DFT results

Crystal & lab value & Method & Bulk modulus [GPa] \\
\hline
α-iron & bulk modulus = 168.3 GPa (isothermal) & MEAM (force field) & 173 \\